Computed values

According to DFT (r2SCAN), orthorhombic GeNi₈P₂ in Immm has a width of the hyperbolic region of 0.00 eV and a mean interband ε″ (800–2500 nm) of 48.
At the r2SCAN shifted to the HSE06 gap level, tetragonal Be₂P₂Ra in I4/mmm shows an ordinary-ray index of refraction at a wavelength of 589 nm of 3.10 and a nc(589 nm) of 3.33.
At the DFT (r2SCAN) level, IrPdZn5 in P4/mmm shows a Drude plasma frequency of 6.87 eV, an RMS Fermi velocity of 9.27 ×10⁵ m/s, a resistivity–mean free path product (ρλ) of 10.3 ×10⁻¹⁶ Ω m², a smallest principal plasma frequency of 6.22 eV, an ωp,max of 7.17 eV and a product of bulk resistivity and mean free path (ρ0λ) along the optimal axis of 9.39 ×10⁻¹⁶ Ω m².
According to hybrid DFT (HSE06), orthorhombic Cs₃PaSe₄ in Cmmm has a calculated energy gap of 2.19 eV.
At the r2SCAN+rVV10 level, triclinic C₁₅H₁₆F₃NO₄ in P1̄ shows a mean C Bader volume of 8.5 Å^3, a mean H Bader volume of 6.2 Å^3, a mean O Bader volume of 15.0 Å^3, a mean N Bader volume of 12.8 Å^3 and a mean F Bader volume of 15.6 Å^3.
According to r2SCAN+rVV10 shifted to the HSE06 gap, rhombohedral Br₆PbSe in R3̄ has an ordinary-ray index of refraction at a wavelength of 589 nm of 3.45 and a nc(589 nm) of 3.33.
At the DFT (r2SCAN) level, CuCrHfSe4 in Imma shows an occupation n_3d per Cu atom of 9.7, a Cu 3d-band center vs. VBM (occupied states) of -1.99 eV, an occupation n_3d per Cr atom of 4.7, a Cr 3d-band center vs. VBM (occupied states) of -2.60 eV, an occupation n_5d per Hf atom of 2.6 and an occupation n_4p per Se atom of 4.7.
At the DFT (r2SCAN) level, tetragonal barium selenate (BaSeO₄) in I4₁/a shows an enthalpy of formation of -1.85 eV atom⁻¹. Experiment gives BaSeO4 (Pnma) a formation enthalpy of -280 kcal/mol (298 K).
According to r2SCAN+U+rVV10, tetragonal Cs₂NiO₂ in I4/mmm has a K/μ of 2.76, a compressional wave velocity of 3.05 km s⁻¹, a vt of 1.51 km s⁻¹, a mean acoustic wave velocity of 1.69 km s⁻¹, a θD of 171 K and a minimal lattice thermal conductivity (k_min) of 0.39 W/(m K).
According to r2SCAN+U shifted to the HSE06 gap, HgIn2UI6 in P1 has a n(589 nm) at 31° from the a axis of 2.37, a 589 nm refractive index along an indicatrix axis inclined at 58° to b of 2.46 and a RI (λ = 589 nm, ⊥ ab plane) of 2.52.
According to r2SCAN shifted to the HSE06 gap, PtSnTe in Pca21 has a na(589 nm) of 5.38, a refractive index along the b axis at 589 nm of 5.72 and a nc(589 nm) of 5.32.
At the DFT (r2SCAN) level, orthorhombic As₄La₂Rh₄Sr in Pmmm shows an EFG Vzz (Sr) of 2.29 ×10²¹ V/m², an asymmetry parameter of the electric field gradient at Sr of 0.27, a Sr quadrupolar coupling magnitude of 16.9 MHz, a frequency of the uppermost Sr NQR line of 2.80 MHz, an EFG Vzz (La) of 4.03 ×10²¹ V/m² and an asymmetry parameter of the electric field gradient at La of 0.03.